Calculations on rhombohedral Rb5CuP2 (R-3m, rhombohedral) with r2SCAN+rVV10 yield a ΔEf of -0.36 eV per atom. With r2SCAN+rVV10, we obtain for monoclinic K2UNpS4 (P2/m, monoclinic) a ΔEf of -1.86 eV per atom. With r2SCAN, we obtain for orthorhombic Mg4AuSn (Pnma, orthorhombic) a ΔEf of -0.34 eV per atom. Calculations on orthorhombic Ca3Ta2O8 (Cmce, orthorhombic) with r2SCAN yield a ΔEf of -3.24 eV per atom. Calculations on monoclinic AgAmBr6 (C2/m, monoclinic) with r2SCAN+rVV10 yield a ΔEf of -0.95 eV per atom. Calculations on monoclinic Ba3Sn2P4 (P2_1/c, monoclinic) with r2SCAN+rVV10 yield a ΔEf of -0.96 eV per atom. Calculations on tetragonal Co4Ni15Al (P4/mmm, tetragonal) with r2SCAN yield a ΔEf of -0.07 eV per atom. Calculations on tetragonal MgMnPd6 (I4mm, tetragonal) with r2SCAN yield a ΔEf of -0.41 eV per atom. With r2SCAN, we obtain for tetragonal BaCoIrGe2 (I-4m2, tetragonal) a ΔEf of -0.50 eV per atom. Calculations on tetragonal MgAl8 (I4/mmm, tetragonal) with r2SCAN yield a ΔEf of 0.02 eV per atom. With r2SCAN+U, we obtain for monoclinic Sr2CoScO6 (C2/m, monoclinic) a ΔEf of -2.56 eV per atom. With r2SCAN, we obtain for hexagonal Cu6WSiS8 (P6_3mc, hexagonal) a ΔEf of -0.54 eV per atom.